{"compound": "gas-phase reaction BMe3 → BMe2 + Me", "method": "PBE0-D3(BJ)", "B-C distance to the leaving ligand in the reactant [Å]": 1.568, "total Wiberg-Mayer bond order to the leaving ligand": 1.03, "relaxed force constant of the bond that breaks [N/m]": 368, "Bader charge on the leaving ligand in the reactant [e]": -0.67, "electronic dissociation energy to unrelaxed fragments [kJ/mol]": 487}
{"compound": "gas-phase reaction BMe2(OiPr) → BMe(OiPr) + Me", "method": "PBE0-D3(BJ)", "B-C distance to the leaving ligand in the reactant [Å]": 1.579, "total Wiberg-Mayer bond order to the leaving ligand": 0.99, "relaxed force constant of the bond that breaks [N/m]": 353, "Bader charge on the leaving ligand in the reactant [e]": -0.67, "electronic dissociation energy to unrelaxed fragments [kJ/mol]": 479}